Simulation summary

| compound | symmetry | theory | result |
|---|---|---|---|
| Sc5SbTe4 | I4/m, #87 | r2SCAN, from the optical spectrum | Drude plasma frequency 4.51 eV |
| SrBiO2I | Cmcm, #63 | AMSET without the carriers' screening of phonons (r2SCAN's bands fitted to HSE06's, with spin-orbit coupling) | electron mobility at 900 K (AMSET) 3 cm²/Vs; maximum n-type power factor at 900 K (AMSET) 3.9 μW/(cm K²); AMSET thermopower at n = 10¹⁹ cm⁻³ and T = 900 K -470 μV/K; zT_max (n-type, 900 K, assumed κ_lat) 0.30; AMSET-calculated n-type mobility at 900 K along the axis with the second-highest mobility 2 cm²/Vs; electron POP scattering rate at 900 K (undoped crystal) 675.7 per ps |
| MnIr2 | Cm | r²SCAN | maximum local moment m_max 3.69 μB; volume magnetization μ_0M 0.00 T; magnitude of the spin polarisation of the Fermi-level density of states 0.00 %; energy gain of the FM state over the most stable alternative spin configuration -329 meV per magnetic atom |
| Mg2Ag6In | P42/mnm | PBEsol | magnetization M 0.00 μB/atom |